Simulation summary

SiF₄* ⟶ SiF₃* + F* on a 14.8 nm⁻² F-precovered, Si-terminated Mo₃Si(110) surface, supercell area of 1.35 nm²
functional: harmonic transition-state theory on RPBE//rev-vdW-DF2
remark: the surface itself rearranges; the layer rearranges into a lower form than its reference; the layer has a lower arrangement that the search missed; the barrier may be too high, as the path starts above the reactants' lowest state; counts from the reactant's rearranged layer; the top may be too high, as its layer is in a higher form than the reactant's; may include a further rebuilding of the surface
log10 of the forward rate coefficient in s⁻¹ at 200 °C: -27.0
log10 of the forward rate coefficient in s⁻¹ at 300 °C: -20.4
log10 of the forward rate coefficient in s⁻¹ at 400 °C: -15.7

non-crystalline In–Ga–Zn oxide with [In]:[Ga]:[Zn] = 2:1:2, Zn atom (bonded to 4 O; 3.83 Å from the defect) at interstitial H (charge +1; as a hydroxyl; nearest metals Zn at 2.5 Å, Ga at 2.5 Å, Zn at 2.5 Å, In at 2.7 Å and In at 2.7 Å)
functional: HSE06 on r2SCAN geometries
remark: such values missed their lab check; a learned potential made the glass; includes a lasting rearrangement of the glass
⁶⁷Zn quadrupole coupling C_Q (eQV_zz/h): -20.9 MHz

ScAl₇N₈ [Cm], point defect Pb_{Sc}, ordered compound, μi set to the pure elements
functional: rev-vdW-DF2 with HSE06 band edges
remark: not checked against measurements
formation energy with the Fermi level at midgap: 6.12 eV
defect charge state q (EF at midgap): 1 e

α-cristobalite SiO2(101) with 4.9 single silanols per nm², band of the Si-O stretch of O bonded to Si and Zn (mixed with the Zn-O stretch of O bonded to Si and Zn; one mode per cell) at the reacting site before the step Zn-O-H* + Hf(NMe2)4 → Zn-O-Hf(NMe2)3* + HNMe2 (earlier: ZnMe2 binds at O-H and loses Me as CH4, then H2O replaces the grafted group's Me with OH, releasing CH4), 1.6 nm² cell
functional: rev-vdW-DF2
remark: not checked against measurements
surface-normal component of the infrared intensity per cell: 160 km/mol

SnO₂ (tin dioxide) [P4₂/mnm], rutile-type, [001] shear of (010) planes, otherwise stress-free
functional: r²SCAN
minimum eigenvalue of the acoustic tensor at 38.5% shear strain: 15.6 GPa

clean (100) surface of copper, Hf atom (bonded to 3 N and 5 C) of intact adsorbed HfCp(NMe2)3, coverage 0.99 × 10¹⁴ cm⁻²
functional: r2SCAN on r2SCAN+rVV10 geometries
ground-state Bader charge of Hf: 2.23 e
Bader charge of Hf with the core hole (hole charge included): 1.97 e
adsorbate Bader electron gain in the core-hole state (overstates charge transfer): 0.97

a 5-atom Au cluster on bare rutile TiO2(110), lowest heaped or upright form
functional: r2SCAN+rVV10
remark: depends on the slab's thickness
r_min(Au-Au) within the cluster: 2.56 Å
d_min to surface O: 2.06 Å
cluster charge by Bader (QTAIM) partitioning: 0.57 e
sum of the Hirshfeld spin moments of the cluster atoms: 0.0 μB
binding energy of the cluster to the surface, relative to the free cluster in the same frozen geometry (positive if bound): 3.63 eV

c-silicon, Crᵢ–Au_{Si}, charge 0, spin 3/2, about C3v symmetry, nucleus: Si with 4 Si at 2.36 Å, 6.07 Å from the atom with the most spin, mean of 6 alike
functional: HSE06
remark: may be spin-contaminated; sensitive to the k-mesh; the isotropic part lacks core polarization
smallest-magnitude principal value of the ²⁹Si hyperfine tensor: 5.11 MHz
median-magnitude eigenvalue of A(²⁹Si): 5.39 MHz
²⁹Si principal hyperfine coupling constant of largest magnitude: 8.41 MHz

CH₃CH(CH)NCHCNC(CH₃)CH₃(ads) on CoSi₂(110) with Co/Si termination
functional: RPBE//rev-vdW-DF2
remark: the same calculation in rev-vdW-DF2 missed its lab check
formation energy E_f with respect to gaseous CH₄, NH₃ and H₂: 10.41 eV

a-ZrF₄, reaction Zr(hfac)3* + F* + Hhfac(g) → Zr(hfac)4* + HF(g) at a top Zr atom (originally bonded to 6 F), 1.39 nm² supercell
functional: rev-vdW-DF2//r2SCAN+rVV10
remark: not checked against measurements; a state may be metastable; crowded by its periodic images; one site of one small amorphous model
reaction energy of ligand uptake: 0.72 eV

amorphous In-Ga-Zn oxide (In:Ga:Zn = 4:1:1), O atom (bonded to 1 In and 3 Zn; 3.14 Å from the defect) at interstitial H (charge +1; as a hydroxyl; nearest metals Zn at 2.5 Å, In at 2.6 Å, In at 2.6 Å, In at 3.3 Å and Zn at 3.4 Å)
functional: LAK on r2SCAN geometries
remark: such values missed their lab check; a learned potential made the glass
¹⁷O quadrupolar coupling constant C_Q: 1.77 MHz

wurtzite AlN [P63mc], Hf on Al's site next to S on N's site, charge 0, spin 1, about C3v symmetry, nucleus: Hf with 4 N at 2.10 to 2.45 Å and 1 S at 2.40 Å, part of the defect and with the most spin
functional: HSE06
remark: hardly checked against measurements for such a metal; the orbital term is left out, and may be large; the isotropic part lacks core polarization
isotropic hyperfine coupling constant of ¹⁷⁷Hf: -41.2 MHz
axial part (A∥ − A_iso)/2 of the ¹⁷⁷Hf hyperfine tensor: 4.36 MHz

BN, recoiling B atom, hexagonal BN structure, bonded to 3 N, 192-atom cell at 0 K, at r2SCAN+rVV10's lattice, kicked about 3° off [10-10], 59° from pointing at a bonded neighbour, on a line that passes 0.1 Å from the N atom 2.9 Å ahead, one trajectory after a recoil of 67.5 eV
functional: r2SCAN molecular dynamics
primary knock-on atom (PKA) kinetic energy Ek at a simulation time of 2.28 fs: 60.65 eV
primary knock-on atom (PKA) kinetic energy Ek at a simulation time of 3.28 fs: 58.10 eV
primary knock-on atom (PKA) kinetic energy Ek at a simulation time of 4.67 fs: 52.57 eV
primary knock-on atom (PKA) kinetic energy Ek at a simulation time of 6.87 fs: 17.33 eV
primary knock-on atom (PKA) kinetic energy Ek at a simulation time of 10.38 fs: 4.12 eV
primary knock-on atom (PKA) kinetic energy Ek at a simulation time of 15.36 fs: 2.99 eV

(111) surface of iridium carrying 1.0 Cl per nm² on the terrace, etch step *IrCl2 + *Cl → IrCl3(g) (the Ir is an adatom, and takes Cl from the terrace), 1.02 nm² supercell
functional: RPBE//r2SCAN+rVV10
remark: not checked against measurements; a lower path may exist; a structure isn't fully relaxed; other bonds change too
barrier height: 0.53 eV
reverse barrier from the adsorbed products: 0.10 eV

CH₃CH adsorbed on Al/Cu-terminated η2-CuAl (001) (b < c < a axis convention)
functional: rev-vdW-DF2
q_ads (Bader): -1.29 e
Δφ on adsorption at 1.23 nm² per adsorbate: 0.10 eV
harmonic ν_max of the adsorbate: 2946 cm⁻¹

Al (aluminum) [Fm3̄m], cleavage fracture on a (111) plane decorated with Ta_Al substitutional defects, 3.63 Ta atoms/nm² (1 per 4 primitive in-plane cells), charge-neutral supercell, cleavage plane between atomic layers 2.30 Å apart, Ta in the crystal prior to cleavage
functional: r²SCAN
remark: estimated from the stress that remains
sheet-normal dilatation: 0.10 Å

Hf (hafnium) [P6₃/mmc], Zr solute
functional: r²SCAN
remark: this method missed its lab check on differences between solutes
activation energy for vacancy-mediated diffusion at equilibrium, referenced to the most stable site: 3.55 eV

a-InZnO (In:Zn = 1:1), O atom (bonded to 3 In and 1 Zn at 2.08 to 2.19 Å), quenched sample no. 7, free of defects
functional: r2SCAN with semicore states
remark: such values missed their lab check; a learned potential made the glass
¹⁷O quadrupolar coupling constant C_Q: 3.37 MHz

P on Si's site with added H near the interface of nitrided SiO2 on the polar faces of 4H-SiC, nitrided SiO₂/4H-SiC interface 1 (Si face, (0001)), 5.8 Å into the 4H-SiC
functional: HISS
remark: one site in one model; the passivant doesn't stay bonded at the defect; the same calculation in HSE06 missed its lab check
+2/0 trap level above the valence band edge of 4H-SiC: 1.69 eV

a shorted capacitor of polar (Pca21) Hf0.5Zr0.5O2 (001) between Ti-ended TiN(111) electrodes, 8 cation planes thick, ordered alloy, rock-salt TiN strained to fit the film, abrupt single-domain model, polarization counted from cubic fluorite, with Sc in place of all the outermost cations and 1/2 O removed for each outermost cation at its top interface, polarized toward the top interface
functional: r2SCAN+rVV10
remark: not checked against measurements; the film became distorted at an interface
out-of-plane polarization change ΔPz from cubic fluorite to the film-center structure at zero field: 48.7 μC/cm2
electric displacement field at the center of the film: 47.5 μC/cm2
out-of-plane strain ε33 at the film's midplane (reference: bulk at the same in-plane lattice): 0.1 %
bulk ⟨Δz⟩ (mean out-of-plane polar cation–anion offset): 0.29 Å

reaction Ru(C6H6)(chd)* → Ru(C6H6)* + chd* on Ru(10-15) precovered with 1.2 chd per nm², 1.69 nm² cell, chd: 1,3-cyclohexadiene
functional: r2SCAN+rVV10//rev-vdW-DF2
remark: the same calculation in rev-vdW-DF2 missed its lab check on clean surfaces' barriers; DFT didn't follow the whole path
transition-state level on the energy profile, with the gas-phase reactant as zero: -3.61 eV

reaction TaH3Cp2(g) + 2 SiH4(g) → TaSi2(s) + 5 C2H2(g) + 11/2 H2(g)
functional: optB88-vdW//rev-vdW-DF2
remark: this method missed its lab check, putting depositions too far uphill
electronic reaction energy ΔEr: 9.93 eV
Gibbs free energy change at 200 °C for gaseous reactants and products each at 1 bar: 4.15 eV
Gibbs free energy change at 300 °C for gaseous reactants and products each at 1 bar: 3.08 eV
Gibbs free energy change at 400 °C for gaseous reactants and products each at 1 bar: 1.99 eV

HfZrO4 [Pc], La on Hf's site next to Ti on Hf's site, polar orthorhombic phase, Hf and Zr in alternate (001) planes, charge -1
functional: r²SCAN
O Bader charge (one atom, 3.2 Å from the defect center): -1.28 e
Zr Bader charge (one atom, 3.4 Å from the defect center): 2.65 e
O Bader charge (one atom, 3.7 Å from the defect center): -1.32 e
O Bader charge (one atom, 3.8 Å from the defect center): -1.35 e
O Bader charge (one atom, 3.9 Å from the defect center): -1.32 e
O Bader charge (one atom, 4.0 Å from the defect center): -1.33 e

C-for-Si substitutional defect at the coincidence heterointerface between C54 TiSi₂(001) and N-terminated wurtzite AlN(0001̄), one solute per 0.79 nm² of interface, 4:9 surface-cell match, rotation angle 0.1°, AlN under 2.5% and 1.9% in-plane strain, a shortest, c longest
functional: r²SCAN
remark: not checked against measurements; an idealized interface, with no sites tried inside the AlN; a lower, rearranged form isn't counted; the solute relaxes over 1 Å off that site
segregation energy from its most stable form, off the lattice sites beside an empty Si site, in bulk TiSi2 (negative if bound) (most stable site): -2.05 eV